Calculated properties

RbI3 (Pnma), O_I, Wyckoff 4c, x = 0.34, y = 0.25, z = 0.35 by r²SCAN+rVV10 with HSE06 band edges -> (+1/0) thermodynamic transition level above the valence band edge 1.00 eV, (+1/0) thermodynamic transition level below the conduction band edge 1.58 eV, (0/-1) thermodynamic transition level above the valence band edge 1.10 eV, (0/-1) thermodynamic transition level below the conduction band edge 1.48 eV
Hf2N2S (P-3m1), Va_S by DD-RSH-CAM (remark: further charges may be stable) -> (+2/+1) thermodynamic transition level above the valence band edge 1.35 eV, (+2/+1) thermodynamic transition level below the conduction band edge 0.54 eV, (+1/0) thermodynamic transition level above the valence band edge 1.67 eV, (+1/0) thermodynamic transition level below the conduction band edge 0.22 eV
Sr2ZnN2 (I4/mmm), Zn vacancy by r²SCAN with HSE06 band edges -> (+3/+2) thermodynamic transition level above the valence band edge 0.24 eV, (+3/+2) thermodynamic transition level below the conduction band edge 1.43 eV, (+2/+1) thermodynamic transition level above the valence band edge 0.91 eV, (+2/+1) thermodynamic transition level below the conduction band edge 0.77 eV
baddeleyite (ZrO2), (C_O + Hf_Zr) complex by DFT-HSE06 (remark: C_O–Hf_Zr(+6) may not be converged) -> (+6/+4) thermodynamic transition level above the valence band edge 2.51 eV, (+6/+4) thermodynamic transition level below the conduction band edge 2.70 eV
3C-SiC, (Al_Si + Va_Si) complex by DFT-HSE06 (remark: Al_Si–v_Si(+1) can rearrange into a lower defect; Al_Si–v_Si(0) can rearrange into a lower defect; Al_Si–v_Si can rearrange into a lower defect) -> (+1/0) thermodynamic transition level above the valence band edge 0.07 eV, (+1/0) thermodynamic transition level below the conduction band edge 2.16 eV
Ag3BiO3 (I41), Va_O, Wyckoff position 8b at (0.04, 0.91, 0.66) by DFT-HSE06 -> (+2/+1) thermodynamic transition level above the valence band edge 0.92 eV, (+2/+1) thermodynamic transition level below the conduction band edge 1.70 eV, (+1/0) thermodynamic transition level above the valence band edge 0.94 eV, (+1/0) thermodynamic transition level below the conduction band edge 1.67 eV
OsSbSe (P21/c), Va_Os by r²SCAN with HSE06 band edges (remark: further charges may be stable) -> (0/-1) thermodynamic transition level above the valence band edge 0.88 eV, (0/-1) thermodynamic transition level below the conduction band edge 0.91 eV, (-1/-2) thermodynamic transition level above the valence band edge 0.99 eV, (-1/-2) thermodynamic transition level below the conduction band edge 0.80 eV, (-2/-3) thermodynamic transition level above the valence band edge 1.43 eV, (-2/-3) thermodynamic transition level below the conduction band edge 0.36 eV
yavapaiite-type BaGe(PO4)2 (C2/m), K on Ba's site by DD-RSH-CAM (remark: further charges may be stable) -> (0/-1) thermodynamic transition level above the valence band edge 2.10 eV, (0/-1) thermodynamic transition level below the conduction band edge 7.00 eV
β-Ga2O3 (C2/m), (Al_Ga + Ga_i) complex by DFT-r2SCAN -> (+3/+1) thermodynamic transition level above the valence band edge 2.71 eV
YSc5N6 (C2/m), Mg_Sc, Wyckoff site 4g, x = 0, y = 0.33, z = 0 by r²SCAN with HSE06 band edges -> (0/-1) thermodynamic transition level above the valence band edge 0.00 eV, (0/-1) thermodynamic transition level below the conduction band edge 0.95 eV
SrCuSeF (P4/nmm), Va_F by DD-RSH-CAM -> (+1/0) thermodynamic transition level above the valence band edge 2.21 eV, (+1/0) thermodynamic transition level below the conduction band edge 1.23 eV
HgIn4P4S (R3m), Hg vacancy by DD-RSH-CAM -> (+2/-1) thermodynamic transition level above the valence band edge 0.56 eV, (+2/-1) thermodynamic transition level below the conduction band edge 0.67 eV, (-1/-2) thermodynamic transition level above the valence band edge 0.76 eV, (-1/-2) thermodynamic transition level below the conduction band edge 0.48 eV
half-Heusler LiAlGe, Va_Ge by r²SCAN with HSE06 band edges (remark: further charges may be stable) -> (+1/0) thermodynamic transition level above the valence band edge 0.21 eV, (+1/0) thermodynamic transition level below the conduction band edge 0.20 eV
Ge-I, (B_Ge + F_i) complex by DFT-HSE06 -> (0/-2) thermodynamic transition level above the valence band edge 0.65 eV, (0/-2) thermodynamic transition level below the conduction band edge 0.10 eV
alpha-Si3N4, Li_Si, Wyckoff 6c, x = 0.08, y = 0.51, z = 0 by r²SCAN with HSE06 band edges -> (+3/+2) thermodynamic transition level above the valence band edge 0.08 eV, (+3/+2) thermodynamic transition level below the conduction band edge 6.05 eV, (0/-1) thermodynamic transition level above the valence band edge 1.14 eV, (0/-1) thermodynamic transition level below the conduction band edge 4.99 eV, (-2/-3) thermodynamic transition level above the valence band edge 2.88 eV, (-2/-3) thermodynamic transition level below the conduction band edge 3.25 eV
α-quartz SiO2 (P3221), Al on Si's site next to interstitial H by DFT-r2SCAN (remark: Al_Si–H_i(-2) is lower with its parts further apart) -> (0/-2) thermodynamic transition level above the valence band edge 5.62 eV